First-principles data

the reaction CH2CHCHC* → CHCHCHC* + H* on Al/Cu-terminated θ-CuAl2(101) by r²SCAN+rVV10//rev-vdW-DF2 (remark: the same calculation in rev-vdW-DF2 missed its lab check; the surface itself rearranges) => activation barrier relative to the adsorbed reactant 1.10 eV
sapphire (Al2O3), gallium-gallium pair (Ga_Al–Ga_Al), charge +1, spin 1/2, about C1 symmetry, nucleus: Ga with 5 O at 1.84 to 2.04 Å, part of the defect, 2.39 Å from the atom with the most spin by DD-PBE0 on HSE06 geometries => ⁶⁹Ga quadrupole coupling constant 24.2 MHz, spin-up minus spin-down electron count in the atom's Voronoi cell 0.000 electrons
ZB GaAs, hydrogen-selenium pair (H_i–Se_As), spin magnetic moments of 0 and 1 μB in charge states +2 and +1, respectively, metastable in charge state +1 by DD-r²SCAN + one-dimensional multiphonon theory with HSE06 coupling (remark: one charge is never the lowest (negative U); the pair isn't bound at some charges; such values missed their lab check badly, and real capture can be far faster) => direct NMP hole capture cross section, 300 K, charge state +1 1.7e-19 cm²
rhombohedral BaTiO3, lead dopant on a titanium site (Pb_Ti), using elemental reference phases for the atomic chemical potentials by r²SCAN with HSE06 band edges (remark: not checked against measurements) => formation energy with the Fermi level at midgap 7.74 eV, equilibrium charge state for a mid-gap Fermi level 0.00 e
AlP in #216, stretched along [111], otherwise unconstrained by r²SCAN => lateral strain ε_lat parallel to [1-10] at 15% axial extension -1.8 %, lateral strain ε_lat parallel to [1-10] at 17.5% axial extension -1.9 %, lateral strain ε_lat parallel to [1-10] at 20% axial extension -1.8 %
Ge in #227, brittle cleavage parallel to the (100) crystallographic plane, fracture between adjacent planes of atoms initially 1.42 Å apart by r²SCAN => decohesion energy without relaxation at a separation of 0.15 Å beyond the equilibrium interplanar spacing 0.081 J/m², decohesion energy without relaxation at a separation of 0.3 Å beyond the equilibrium interplanar spacing 0.296 J/m², decohesion energy without relaxation at a separation of 0.45 Å beyond the equilibrium interplanar spacing 0.607 J/m², decohesion energy without relaxation at a separation of 0.6 Å beyond the equilibrium interplanar spacing 0.965 J/m², decohesion energy without relaxation at a separation of 0.8 Å beyond the equilibrium interplanar spacing 1.433 J/m², decohesion energy without relaxation at a separation of 1.05 Å beyond the equilibrium interplanar spacing 1.965 J/m²
a-InGaO (In:Ga = 2:1), O atom (bonded to 1 In and 2 Ga; to 2 In and 2 Ga without the defect; 3.35 Å from the defect) at an O vacancy with one H 2.6 Å away (charge -1; as H on metal; the missing O was bonded to 3 In and 1 Ga; the metals nearest to the vacant site are In at 1.7 Å, Ga at 2.2 Å, In at 2.2 Å, Ga at 2.5 Å and Ga at 3.5 Å) by LAK on r²SCAN geometries (remark: such values missed their lab check; a learned potential made the glass; metals trap two of the electrons, and in HSE06 such forms are almost never as stable as charge +1) => ¹⁷O QCC (C_Q) 4.75 MHz
3C-SiC, platinum dopant on a silicon site (Pt_Si), spin state with total moment 0 μB for defect charge +2 and 1 μB for defect charge +1 by HISS (remark: the same atoms are lower as another defect; such values missed their lab check) => vertical emission energy for radiative electron capture at charge state +2 1.58 eV, vertical absorption energy for exciting an electron from the defect at charge +1 to the conduction band 2.20 eV, vertical emission energy for radiative capture of a hole by the defect in charge state +1 0.55 eV, E_abs for hole photoemission to the valence band from q = +2 (vertical) 1.17 eV
amorphous In-Ga oxide (In:Ga = 1:2), O atom (neighbours Ga at 1.82 Å (which has 4 O), Ga at 1.84 Å (4 O), In at 2.52 Å (6 O)), defect-free, quenched sample 7, 1 eV broadening, energy scale calibrated to ZnO's measured peak by r²SCAN with half a core hole (remark: not checked against measurements; a learned potential made the glass) => O K-edge absorption cross section at the 1st of 2 peaks 0.83 Mb, O K-edge XAS peak cross-section (peak 2 of 2) 1.35 Mb
reaction Si2H6* + Cl* → SiH3SiH2* + HCl* on Si-terminated MnP-type RhSi(011) (axes b < a < c) precovered with 8.8 Cl per nm², surface cell area 1.58 nm² by r²SCAN+rVV10//rev-vdW-DF2 (remark: not checked against measurements; an adsorbed state may be short-lived) => Δ_rE for separately adsorbed species -0.48 eV
GaSb (F-43m) with Si on 3.12% of the Ga sites (5.5×10²⁰ cm⁻³), periodic array of neutral dopants, at the undoped r2SCAN+rVV10 lattice, no spin-orbit coupling by r²SCAN (remark: not checked against measurements) => Fermi energy measured from the bottom of the conduction band for rigid filling of the undoped host bands with as many electrons 0.544 eV, density of states at the Fermi energy for a rigid-band model of the pristine host with equal electron density 3e+21 per eV per cm³
TaAl3 in #139, TiAl3-type (D022) structure, pulled in tension along [100] under a constant hydrostatic pressure of 8 GPa, other stresses allowed to relax, with stress and strain zeroed at the pressurized state by r²SCAN (remark: past the first instability in r2SCAN) => strain enthalpy at 17.5% tensile strain 228.3 meV atom⁻¹
bare rutile SnO2(110), top Sn atom (originally bonded to 5 O) carrying 3 Me2amd (the surface has 3 H on its O atoms; Me2amd = N,N'-dimethylacetamidinate), 1.29 nm² cell by r²SCAN+rVV10 (remark: a state may be metastable; sensitive to the slab's thickness) => Bader charge q of the tin atom 2.39 e, summed ligand Bader charge -1.47 e, distance the Sn atom is displaced outwards 3.52 Å, shortest Sn–surface bond length 2.01 Å, number of surface atoms still bonded to the Sn atom 1
the aqueous equilibrium [Cu(H2O)6]²⁺ + C6H18N4 ⇌ [Cu(C6H18N4)(H2O)]²⁺ + 5 H2O, ligand, in any protonation state: triethylenetetramine by ωB97M-V/C-PCM//B3LYP-D4 with no outer waters (remark: the same calculation in ωB97M-V/SMD missed its lab check) => log₁₀ K_bind (25 °C) 41.5
a-InZnO (In:Zn = 1:5), Zn atom (neighbours O at 1.89, 1.91 and 1.94 Å; nearest metal Zn at 2.71 Å; 1.85 Å from the defect) at an O vacancy (charge +2; the missing O was bonded to 4 Zn; nearest metals Zn at 1.9 Å, Zn at 1.9 Å, Zn at 2.1 Å, Zn at 2.3 Å and Zn at 3.4 Å) by HSE06 on r²SCAN geometries (remark: such values missed their lab check; a learned potential made the glass; includes a lasting rearrangement of the glass) => nuclear quadrupole coupling constant C_Q of ⁶⁷Zn 50.8 MHz, quadrupolar asymmetry 0.38
wurtzite Al0.67Sc0.33N(0001) film sandwiched between two Pt(111) electrodes under short-circuit boundary conditions, 8 cation planes, ordered alloy, rarer cation in zigzag chains, fcc Pt strained to fit, abrupt single-domain slab, top electrode terminated by an Mo plane in place of its first Pt plane, P pointing toward the top interface by r²SCAN+rVV10 (remark: not checked against measurements; an electrode reconstructed) => zero-field P_z of the mid-film structure (layered hexagonal reference) 104.5 μC/cm2, electric flux density at the center of the film 103.6 μC/cm2, out-of-plane strain at the film center relative to bulk with the same in-plane lattice parameters -0.2 %